DFT results

r²SCAN predicts that tetragonal UOsGa5 in P4/mmm has a volume of 18.2 Å³ per atom. HSE gives Cd2InTaO6 in R3 a volume of 12.5 Å³ per atom.